First-principles data

Zn2AgPd2Ca (space group P-3m1, #164)
functional: DFT (PBEsol)
density of states within about 0.2 eV of the Fermi energy: 0.404 states/eV per atom
Hill shear modulus: 28.16 GPa
VRH Young's modulus: 75.05 GPa
elastic modulus C11: 159.9 GPa
elastic modulus C12: 95.02 GPa
elastic modulus C13: 49.49 GPa

ZnAg2SiS2Te2 (space group Fmm2, #42)
functional: DFT (r2SCAN)
average volume per atom: 25.2 Å³/atom

KRbSeS (space group P3m1, #156)
functional: HLE17
harmonic mean of the directional hole effective masses: 2.875 m_0

Ag2RuW (space group Ama2, #40)
functional: DFT (PBEsol)
intrinsic resistivity at 300 K: 85.0 micro-ohm cm

NaBHfO4 (space group I-4)
functional: DFT (PBEsol)
average electron effective mass: 0.59 m_0

Al3In4Sb4As3 (space group R3m, #160), lattice fixed to that of Ga4Al3Sb4As3
functional: DFT (r2SCAN)
mean nearest-neighbor separation: 2.531 angstrom
average of the 4 shortest interatomic distances from the In site: 2.643 angstrom

NaAlSe2 (space group R-3m)
functional: MACE-MPA-0 (machine-learned potential)
elastic modulus C44: 21.56 GPa
Voigt-Reuss-Hill Poisson ratio ν_VRH: 0.253
polycrystalline longitudinal sound velocity: 4.589 km s⁻¹
isotropic aggregate V_S: 2.640 km s⁻¹
Debye temperature (elastic): 315.9 K

Au3Ag3O4 (space group R-3m, #166)
functional: DFT (PBEsol)
lowest ω_opt(Γ) (< 0 if imaginary): 59.02 1/cm

Sr4P2ClBr (space group P2/m, #10)
functional: PET-OMAD-S+D3(BJ) (machine-learned potential)
bulk modulus B: 37 GPa

NbTaSrBa3O9 (space group P3m1, #156)
functional: BEEF-vdW
remark: doubtful
harmonic mean of the directional hole effective masses: 1.974 m_0

WRuCoCu (space group Pmmm)
functional: DFT (r2SCAN)
calculated E_gap: 0.00 eV

BaAg2P4 (space group Fddd)
functional: hybrid DFT (HSE06)
ΔH_f: -0.34 eV per atom

Tl3RbSi2Se6 (space group P1, #1)
functional: SG4
remark: doubtful
average electron effective mass: 0.52 m_0

Ga4CaSr5As8 (space group C2, #5)
functional: HISS
harmonic mean of the directional hole effective masses: 0.267 m_0
formation energy referenced to the C2/c phases of Ca3Ga2As4 and Sr3Ga2As4: -7.642 meV per atom

TlRb2NaF6 (space group R-3, #148), biaxial ε_∥ = -0.75%, (0001) plane
functional: DFT (PBEsol)
lowest ω_opt(Γ) (< 0 if imaginary): -29.84 1/cm
orientationally averaged electronic relative permittivity ε_r,∞: 2.313
zero-frequency electronic refractive index (directional average): 1.521
birefringence n_∥ − n_⊥ relative to the optic axis: -0.003

SrPd2Sn2 (space group C2/m)
functional: DFT (r2SCAN)
ΔH_f: -0.74 eV per atom

La2OTeS (space group Ima2)
functional: DFT (r2SCAN)
average distance between Te and its 7 nearest neighbours: 3.270 angstrom

rhombohedral BN, +1% uniaxial deformation along [11-20]
functional: r²SCAN+rVV10
lowest ω_opt(Γ) (< 0 if imaginary): 763.3 1/cm
average κ_L at room temperature: 316.8 W m⁻¹ K⁻¹
in-plane (⊥ c) lattice thermal conductivity at room temperature: 469.2 W m⁻¹ K⁻¹
average lattice thermal conductivity of the isotopically pure crystal at room temperature: 376.3 W m⁻¹ K⁻¹
measured: unstrained BN (cubic, F-43m): thermal conductivity = 6 W/(cm K) (polycrystal); unstrained BN (phase not stated): thermal conductivity = 390 W/(m K) (polycrystal, in the basal plane, 300 K, pyrolytic, 4.4% porosity)

AuAg2NaS2 (space group C2/m, #12)
functional: DFT (PBEsol)
remark: doubtful: it relaxed to a cell whose proportions differ from the given one's by over 8%
average volume per atom: 23.9 Å³/atom

In4P3Bi (space group Amm2)
functional: PET-MAD-S 1.6 (machine-learned potential)
lowest ω_opt(Γ) (< 0 if imaginary): 30.79 1/cm

GeSiO4 (space group P222_1, #17), lattice fixed to that of SnSiO4
functional: HSE12
calculated E_gap: 6.28 eV

ZnAu2Cl4 (space group I-42m, #121)
functional: PET-OMat-S (machine-learned potential)
lowest ω_opt(Γ) (< 0 if imaginary): -50.30 1/cm

Cu3Si (space group I4/mmm)
functional: r²SCAN+SOC
average volume per atom: 11.6 Å³/atom

ScSb2Se2S2Br (space group C2/m, #12)
functional: r²SCAN+D3(BJ)
average volume per atom: 25.0 Å³/atom